Within transition-state theory on optB88-vdW//r²SCAN+rVV10, the reaction Ru(tmm)(CO)3 → Ru(tmm)(CO)2* + CO* (Ru(tmm)(CO)3 = tricarbonyl(trimethylenemethane)ruthenium) at a full inhibitor layer of benzenethiol (bound by PhSH → C6H5S* + ½ H2; 1.9 per nm²) on bare Ru(0001) (1.57 nm² cell, gas at 10 Pa) (remark: not checked against measurements; from a constrained structure, not a true saddle; the inhibitors move aside, over an unknown barrier; the product can fall back, so it assumes a further step that takes 1 s; the top may be a constrained point on the way into the layer; with estimated vibrations) is found to have a log10(net TOF / s⁻¹) at 150 °C, without competing reactions of -8.6, a log10(net TOF / s⁻¹) at 250 °C, without competing reactions of -9.7 and a log10(net TOF / s⁻¹) at 350 °C, without competing reactions of -10.4. Within transition-state theory on optB88-vdW//r²SCAN+rVV10, the reaction N-H* + Hf(MeCp)2Me(OMe) → N-Hf(MeCp)2Me* + MeOH (Hf(MeCp)2Me(OMe) = methoxo(methyl)bis(methylcyclopentadienyl)hafnium) on amorphous Si3N4 with 4.3 × 10¹⁴ F/cm² and 4.3 × 10¹⁴ NH/cm² (1.16 nm² slab cell, gas phase at 10 Pa) (remark: r2SCAN+rVV10 missed its lab check on sticking probabilities; its edge-sharing tetrahedra may be unusually reactive; one patch of a glass that a learned potential made; the slab has a lower form; with estimated vibrations) is found to have an Arrhenius activation energy E_a with the adsorbed state as initial state, T = 250 °C of 1.12 eV, a log10 k_fwd (k_fwd in s⁻¹, adsorbed reactant) at 250 °C of 0.6, a log k_b (base 10, backward reaction, s⁻¹) at 250 °C of 5.8 and a log10 of the reaction probability per impingement at T = 250 °C of -7.8. The reaction [C5H14NSi]* + HfCl4 → Cl* + [C5H14NSi]HfCl3* at a full inhibitor layer of (dimethylamino)trimethylsilane (bound by SiMe3(NMe2) → SiC5H14N* + ½ H2; 2.0 per nm²) on bare Rh(111) (0.99 nm² cell, gas at 10 Pa) was studied in transition-state theory on rev-vdW-DF2//r²SCAN+rVV10 (remark: not checked against measurements; its electronic state is in doubt; r2SCAN+rVV10's magnetism here may be an artefact; the product can fall back, so it assumes a further step that takes 1 s; with estimated vibrations), where its log10(net TOF / s⁻¹) at 150 °C, without competing reactions equals -14.3, its log10(net TOF / s⁻¹) at 250 °C, without competing reactions equals -14.1 and its log10(net TOF / s⁻¹) at 350 °C, without competing reactions equals -13.8. The reaction C9H13O3Si* + H2O → SiPh(OMe)3 + OH* at a full inhibitor layer of trimethoxy(phenyl)silane (bound by SiPh(OMe)3 → SiC9H13O3* + ½ H2; 1.3 per nm²) on clean W(110) (1.48 nm² slab cell, gas phase at 10 Pa) was studied in transition-state theory on optB88-vdW//r²SCAN+rVV10 (remark: r2SCAN+rVV10 missed its lab check on layers' densities and losses; a higher saddle may lie on the way; crowded by its periodic images; includes a rearrangement of the surface; some of the layer's molecules broke further as it was packed), where its Arrhenius activation energy E_a with the adsorbed state as initial state, T = 250 °C equals 0.79 eV and its log10 k_fwd (k_fwd in s⁻¹, adsorbed reactant) at 250 °C equals 5.0. MoO2Cl2 adsorbed on clean Cu(110) (1.08 nm² supercell) was studied in rev-vdW-DF2//r²SCAN+rVV10 (remark: this method missed its lab check on desorption; a structure isn't fully relaxed), where its molecular adsorption energy, E(surface + molecule) − E(surface) − E(molecule) equals -2.04 eV. Within HSE06-D3(BJ)//r²SCAN+rVV10, the reaction Hf(NMe2)4 → Hf(NMe2)3* + NMe2* (Hf(NMe2)4 = tetrakis(dimethylamido)hafnium) on hydroxylated (0001) surface of hexagonal La2O3 with 10.0 OH groups per nm² (1.20 nm² supercell) (remark: not checked against measurements; the slab has a lower form; the surface has many forms, and lower ones may exist) is found to have a reaction energy before product desorption, relative to the separated reactants of -1.83 eV. The reaction Si-H* + Hf(NEtMe)4 → Si-NEtMe* + HfH(NEtMe)3 (Hf(NEtMe)4 = tetrakis(ethylmethylamido)hafnium) on H/Si(110) (1 H on each first-layer Si) (1.25 nm² slab cell, gas phase at 10 Pa) was studied in transition-state theory on r²SCAN+rVV10 (remark: this method missed its lab check on sticking probabilities; crowded by its periodic images; from a constrained structure, not a true saddle; with estimated vibrations), where its lg(A/s⁻¹) for the forward reaction of the adsorbed reactant, T = 250 °C equals 12.3 and its log10 k_fwd (k_fwd in s⁻¹, adsorbed reactant) at 250 °C equals -1.4. Within r²SCAN+rVV10, HfCl4 adsorbed on Ge(100)-(2×1), with one H on each dimer atom (1.28 nm² cell) (remark: not checked against measurements) is found to have a molecular adsorption energy, E(surface + molecule) − E(surface) − E(molecule) of -0.56 eV. Within ωB97M-V//r²SCAN+rVV10, the reaction O-H* + Ru(EtCp)2 → O-Ru(EtCp)* + EtCpH (Ru(EtCp)2 = bis(ethylcyclopentadienyl)ruthenium) at a full inhibitor layer of (dimethylamino)dimethyl(3,3,3-trifluoropropyl)silane (bound by SiMe2(C2H4CF3)(NMe2) + H* → SiC5H10F3* + C2H7N; 2.1 per nm²) on amorphous SiO2 with 4.1 OH per 100 Å² of surface (1.45 nm² supercell) (remark: not checked against measurements; one patch of a glass that a learned potential made; the slab has a lower form) is found to have a reaction energy before product desorption, relative to the separated reactants of 1.32 eV. Within rev-vdW-DF2//r²SCAN+rVV10, the reaction C4H9S* → C4H9* + S* at a full inhibitor layer of butanethiol (bound by BuSH → C4H9S* + ½ H2; 5.0 per nm²) on Mo(110) + (2×1)-O(3-fold hollow) at θ = 1/2 (1.82 nm² supercell) (remark: r2SCAN+rVV10 missed its lab check on layers' densities and losses) is found to have an energy barrier of 0.94 eV. Bis(acetylacetonato)dioxomolybdenum adsorbed on a full inhibitor layer of aniline (bound by aniline + OH* → C6H6N* + H2O; 4.5 per nm²), less one molecule per cell, on amorphous Al2O3 with 7.2 OH per 100 Å² of surface (1.11 nm² supercell) was studied in transition-state theory on optB88-vdW//r²SCAN+rVV10 (remark: not checked against measurements; crowded by its periodic images; one patch of a glass that a learned potential made; the slab has a lower form; with estimated vibrations), where its Arrhenius desorption activation energy of the intact molecule at 250 °C equals 1.00 eV, its log10 of the molecular desorption rate constant in s⁻¹ at 150 °C equals 6.6, its log10 of the molecular desorption rate constant in s⁻¹ at 250 °C equals 8.9 and its log10 of the molecular desorption rate constant in s⁻¹ at 350 °C equals 10.5. Within r²SCAN+rVV10, the reaction O-H* + HfCl4 → O-HfCl3* + HCl at a full inhibitor layer of (dimethylamino)trimethylsilane (bound by SiMe3(NMe2) + H* → SiC3H9* + C2H7N; 2.3 per nm²) on hydroxylated rutile SnO2(110), with 4.7 terminal OH and 4.7 bridging OH per nm² (1.29 nm² cell) (remark: not checked against measurements; from a constrained structure, not a true saddle; sensitive to the slab's thickness) is found to have an energy of the transition state with respect to the separated reactants of 1.28 eV, an E_TS − E_IS, with the adsorbed state as initial state (IS) of 1.59 eV and an increase in TS energy caused by the inhibitor, relative to the uninhibited surface, each at its best site of 2.31 eV. The reaction Ru(tmm)(CO)3 → C7H5O3Ru* + H* (by C-H scission; Ru(tmm)(CO)3 = tricarbonyl(trimethylenemethane)ruthenium) on cobalt (0001) with 100% of its fcc hollows filled by adsorbed H (0.84 nm² slab cell, gas phase at 10 Pa) was studied in transition-state theory on rev-vdW-DF2//r²SCAN+rVV10 (remark: this method missed its lab check on sticking probabilities; another reaction may be faster; with estimated vibrations), where its Arrhenius activation energy E_a with the adsorbed state as initial state, T = 250 °C equals 2.20 eV, its log10 k_fwd (k_fwd in s⁻¹, adsorbed reactant) at 250 °C equals -10.1, its log k_b (base 10, backward reaction, s⁻¹) at 250 °C equals 8.9 and its log10 of the reaction probability per impingement at T = 250 °C equals -23.9. Within optB88-vdW//r²SCAN+rVV10, the reaction RuCpEt(CO)2 → Ru(C5H5)(CO)2* + Et* (RuCpEt(CO)2 = dicarbonyl(cyclopentadienyl)(ethyl)ruthenium) on amorphous RuO2 film on Ru(0001) bearing 3.8 OH/nm² (model of the native oxide on Ru) (1.57 nm² supercell) (remark: r2SCAN+rVV10 missed its lab check on barriers; its electronic state is in doubt; one patch of a glass that a learned potential made) is found to have an E_TS − E_IS, with the adsorbed state as initial state (IS) of 0.88 eV and an energy of the transition state with respect to the separated reactants of -0.21 eV. Within transition-state theory on r²SCAN+rVV10 (no better than guessing on published processes), the initial uptake of dichlorobis(cyclopentadienyl)hafnium with no inhibitor on disordered-RuO2-terminated Ru(0001), 3.8 OH per nm² (a model of ruthenium's native oxide), versus amorphous SiO2, 4.1 OH per nm² (precursor partial pressure 10 Pa) (remark: this method missed its lab check on sticking probabilities; first steps on ideal surfaces, not a film's selectivity; one patch of a glass that a learned potential made; the reference surface relaxed to a lower form; the slab has a lower form; this approach missed its lab check on selectivity; uptake on SiO2 may be too low) is found to have a log10(rate on oxidised Ru / rate on SiO2) at 250 °C of 3.0 and a log10(rate on oxidised Ru / rate on SiO2) at 350 °C of 3.6. The reaction O-H* + HfCl4 → O-HfCl3* + HCl at a full inhibitor layer of methanethiol (bound by MeSH + OH* → CH3S* + H2O; 3.3 per nm²), less one molecule per cell, on amorphous HfO2 with 6.7 OH per nm² (1.19 nm² cell) was studied in optB88-vdW//r²SCAN+rVV10 (remark: not checked against measurements; one patch of a glass that a learned potential made), where its ΔE_rxn (separated reactants → separated products) equals -0.56 eV. Within rev-vdW-DF2//r²SCAN+rVV10, the reaction Hf(NMe2)4 → C8H23HfN4* + H* (by C-H scission; Hf(NMe2)4 = tetrakis(dimethylamido)hafnium) at a full inhibitor layer of ethanol (bound by EtOH → C2H5O* + H*; 5.1 per nm²), less one molecule per cell, on clean (001) surface of C54-type TiSi2 (1.57 nm² supercell) (remark: not checked against measurements; a product has no bond to the surface, and might desorb; the inhibitors move aside, over an unknown barrier; the slab has a lower form) is found to have a reaction energy before product desorption, relative to the separated reactants of 1.09 eV. The initial uptake of (cyclopentadienyl)tris(dimethylamido)hafnium with no inhibitor on Si0.5Ge0.5(100)-(2×1) bearing one H on each dimer atom, paired against amorphous SiO2 with an OH coverage of 4.1 nm⁻² (precursor partial pressure 10 Pa) was studied in transition-state theory on ωB97M-V//r²SCAN+rVV10 (no better than guessing on published processes) (remark: r2SCAN+rVV10 missed its lab check on sticking probabilities; first steps on ideal surfaces, not a film's selectivity; one patch of a glass that a learned potential made; the slab has a lower form; this approach missed its lab check on selectivity), where its log10 of the uptake rate on SiGe:H relative to that on SiO2, 150 °C equals -3.7, its log10 of the uptake rate on SiGe:H relative to that on SiO2, 250 °C equals -4.2 and its log10 of the uptake rate on SiGe:H relative to that on SiO2, 350 °C equals -4.5. The reaction O-H* + TiCl4 → O-TiCl3* + HCl at a full inhibitor layer of acetylacetone (enol) (bound by Hacac + OH* → C5H7O2* + H2O; 2.0 per nm²) on amorphous TiO2 with 4.1 OH per 100 Å² of surface (1.46 nm² slab cell, gas phase at 10 Pa) was studied in transition-state theory on rev-vdW-DF2//r²SCAN+rVV10 (remark: not checked against measurements; from a constrained structure, not a true saddle; one patch of a glass that a learned potential made; the products lie above the transition state; with estimated vibrations), where its Arrhenius activation energy E_a with the adsorbed state as initial state, T = 250 °C equals 0.37 eV, its log10 k_fwd (k_fwd in s⁻¹, adsorbed reactant) at 250 °C equals 9.5 and its log10 of the reaction probability per impingement at T = 250 °C equals -0.3. Within optB88-vdW//r²SCAN+rVV10, the reaction Mo(cht)(CO)2* + H2 → Mo(cht)(CO)2(H2) (which leaves the surface) on Mo(cht)(CO)3-dosed a-Ta2O5, 4.7 OH/nm², i.e. Mo(cht)(CO)3 → Mo(cht)(CO)2* + CO (1.27 nm² supercell) (remark: not checked against measurements; one patch of a glass that a learned potential made; the slab has a lower form) is found to have an E_TS − E_IS, with the adsorbed state as initial state (IS) of 0.81 eV, an energy of the transition state with respect to the separated reactants of 0.68 eV, a reaction energy before product desorption, relative to the separated reactants of 0.37 eV, a ΔE_rxn (separated reactants → separated products) of 1.65 eV and a gaseous product desorption energy of 1.28 eV. Within r²SCAN+rVV10, the reaction Mo(cht)(CO)3 → C10H7MoO3* + H* (by C-H scission, on the surface's metal atoms; Mo(cht)(CO)3 = tricarbonyl(cycloheptatriene)molybdenum) at a full inhibitor layer of 3-hexyne (bound by hexyne → C6H9* + ½ H2; 2.8 per nm²) on clean TiN(100) surface (1.78 nm² supercell) (remark: not checked against measurements) is found to have an energy of the transition state with respect to the separated reactants of 1.90 eV, an E_TS − E_IS, with the adsorbed state as initial state (IS) of 2.57 eV and an increase in TS energy caused by the inhibitor, relative to the uninhibited surface, each at its best site of 2.61 eV. The reaction O-H* + Ru(cymene)(chd) → O-Ru(chd)(cymene·H)* (Ru(cymene)(chd) = (1,3-cyclohexadiene)(p-cymene)ruthenium) on amorphous MoO3 slab with a surface OH density of 4.1 per nm², modeling the native oxide on molybdenum (1.46 nm² slab cell, gas phase at 10 Pa) was studied in transition-state theory on r²SCAN+rVV10 (remark: this method missed its lab check on sticking probabilities; a lower path may exist; a spin crossing wasn't calculated; a structure isn't fully relaxed; its electronic state is in doubt; one patch of a glass that a learned potential made; with estimated vibrations), where its lg(A/s⁻¹) for the forward reaction of the adsorbed reactant, T = 250 °C equals 13.1 and its log10 k_fwd (k_fwd in s⁻¹, adsorbed reactant) at 250 °C equals -4.2. Within transition-state theory on HSE06-D3(BJ)//r²SCAN+rVV10, the reaction Ge-H* + HfCp(NMe2)3 → Ge-Hf(C5H5)(NMe2)2* + HNMe2 (HfCp(NMe2)3 = (cyclopentadienyl)tris(dimethylamido)hafnium) on Si0.5Ge0.5(100)-(2×1):H (1 H per dimer atom) (1.22 nm² slab cell, gas phase at 10 Pa) (remark: r2SCAN+rVV10 missed its lab check on sticking probabilities; one random arrangement of the alloy) is found to have a log10(net TOF / s⁻¹) at 150 °C, without competing reactions of 2.8, a log10(net TOF / s⁻¹) at 250 °C, without competing reactions of 1.8, a log10(net TOF / s⁻¹) at 350 °C, without competing reactions of 1.1 and a log10(net TOF / s⁻¹) at 450 °C, without competing reactions of 0.7. Within r²SCAN+rVV10, the reaction MoCl4* + H2 → MoHCl3* + HCl on amorphous WO3 with a surface OH density of 4.1 per nm², a proxy for native tungsten oxide, with the product of O-H* + MoCl5 → O-MoCl4* + HCl in place (1.46 nm² supercell) (remark: one patch of a glass that a learned potential made; the precursor's own reaction is doubtful) is found to have a Bader net atomic charge of the reacting Mo at the saddle point of 2.19 e and a Bader net atomic charge of the reacting Cl at the saddle point of -0.29 e.